Calculated properties

| Formula | Symmetry | Method | Result |
|---|---|---|---|
| K₂PuBr₅ | Pnma | r2SCAN+U | opposite-spin valence band edge below the VBM 0.71 eV; energy of the other spin channel's band edge above the conduction band minimum 1.66 eV |
| ScTa₂Ru₂ | Cmcm | r2SCAN | cell volume per atom 16.4 Å^3/atom |
| LiBeF3 | C2/c | r2SCAN | mean Li Bader volume 3.0 Å^3; mean Be Bader volume 1.3 Å^3; mean F Bader volume 13.7 Å^3 |
| Ag(BF₄)Cl | P4/nmm | r2SCAN | E_above_hull 49 meV/atom; atomisation energy per atom 4.11 eV atom⁻¹; density ρ 3.40 g cm⁻³ |
| Ba₃Sr₃Ag₂Au | P-62m | r2SCAN | Fermi-level density of states g(E_F) in the presence of SOC 0.92 per eV per atom |
| Li₂CaUSe₄ | P2/m | r2SCAN | cell volume per atom 23.8 Å^3/atom |
| Cs₃PaSe₈ | I-42m | r2SCAN+rVV10 | electron effective mass m_n* (density of states) 12 m_0; CB effective density of states at 300 K 9.9e+20 cm^-3; E_CB2 − E_CB1 0.00 eV; hole effective mass 1.5 m_0; hole DOS effective mass 2.3 m_0; N_v at 300 K 8.5e+19 cm^-3 |
| YFeCoSi2 | I-4m2 | r2SCAN | 4d-projected electron count per Y site in the occupied bands 2.2; barycentre of the filled part of the Y 4d band referenced to the Fermi energy -2.85 eV; 3d-projected electron count per Fe site in the occupied bands 7.1; barycentre of the filled part of the Fe 3d band referenced to the Fermi energy -1.73 eV; 3d-projected electron count per Co site in the occupied bands 8.0; barycentre of the filled part of the Co 3d band referenced to the Fermi energy -2.00 eV |